First-principles data

- amorphous 83.3SiO2–12.5ZnO–4.2P2O5 (mol%): r2SCAN+rVV10 (remark: a learned potential made the glass; the cells have voids) minimum thermal conductivity at 300 K (Cahill-Pohl model) 0.91 W/mK, high-temperature limit of the Cahill-Pohl minimum thermal conductivity 1.0 W/mK, longitudinal sound velocity 5.09 km/s, transverse sound velocity 3.00 km/s